Calculated properties

The reaction GeH3Cl(g) → GeH3* + Cl* (dissociative adsorption; the two halves go to facing atoms of two dimer rows) at whichever two nearby dimer atoms give the lowest path (bare Si and bare Si) on bare Si(001)-2×1 surface (surface cell area 2.36 nm²) was studied in transition-state theory on rev-vdW-DF2//r²SCAN+rVV10 (remark: r2SCAN+rVV10 missed its lab check on barriers; a state with two lone dangling bonds may have a lower, spin-polarized form; the saddle may be that of another motion), where its log10 of the surface reaction rate constant in s⁻¹, starting from the adsorbed state, at 1000 °C equals 11.5. The etch step (*O)3Si(OH) + HCl(g) + H2O(g) → (*O)3SiCl + H2O(g) + H2O(g) (HCl replacing OH, with H2O as the proton's relay) on amorphous SiO2 surface with 4.1 OH nm⁻² (initial d(Si–O) = 1.59, 1.61, 1.64, 1.65 Å at one Si site, 1.45 nm² supercell) was studied in transition-state theory on RPBE//r²SCAN+rVV10 (remark: r2SCAN+rVV10 missed its lab check on barriers; a higher saddle may lie on the way; one patch of a glass that a learned potential made; one site of one small amorphous model; the saddle covers only a later part of the step; the surface is metastable, as it has a lower form), where its log10 of the surface reaction rate constant in s⁻¹ at 25 °C, from the adsorbed state equals -9.5, its log10 of the surface reaction rate constant in s⁻¹ at 250 °C, from the adsorbed state equals -0.2 and its log10 of the surface reaction rate constant in s⁻¹ at 600 °C, from the adsorbed state equals 4.7.